At the r²SCAN level, Au on In's site in zinc-blende InP [F-43m] (neutral, 2 unpaired electrons) (remark: sensitive to a small gap between the defect's levels) shows a stretching force constant between Au and P (the nearest P) of 4.4 eV/Å² and a stretching force constant between Au and P (the 2nd to 4th nearest P) of 3.0 eV/Å².